{"formula": "CaMnRuGe2", "sg": "I-4m2, no. 119", "case": "(100) surface plane, 4.0-Å-thick slab", "xc": "r2SCAN", "average DOS within approximately ±0.2 eV of the Fermi level [states/eV per atom]": 0.451, "spin polarisation of the electronic states near the Fermi level [%]": 26.27, "maximum local spin moment [Bohr magnetons]": 3.835}
{"formula": "Na2ZrCl6", "sg": "R-3", "xc": "GW (G0W0 from r2SCAN)", "theoretical band gap [eV]": 6.39}